Computed values

A lanthanum–vacancy defect pair (La_Hf–V_O) in zircon-type HfSiO4 (charge +1, atom: Si with 4 O at 1.60 to 1.75 Å, 2.5 Å from the defect) was studied in r2SCAN ΔSCF (remark: such values missed their lab check; the frozen core may make Si's shifts 10 to 20% too large), where its ΔEB(Si 2p) relative to the perfect crystal equals 0.75 eV, its initial-state contribution to the Si 2p core-level shift relative to the perfect crystal equals 0.76 eV and its final-state term of the Si 2p CLS (referenced to the defect-free bulk) equals -0.01 eV. A Si atom (bonded to 4 O at 1.62 to 1.63 Å; 1.8 Å from the defect's centre; 4.2 Å into the amorphous Si4O5N2 from the interface) at an N vacancy (charge 0; spin moment 1 μB; 3.0 Å into the amorphous Si4O5N2 from the interface) in a stack of Si(001)–Si4O5N2 interface was studied in r2SCAN ΔSCF on HSE06 geometries (remark: atoms' shifts narrowly missed their lab check; one small model of the interface; the mean of any spin-split line; atoms move off their sites; the frozen core made Si's shifts 12% too large in test molecules), where its EB(Si 2p, with defect) − EB(Si 2p, same atom without defect) equals 0.17 eV.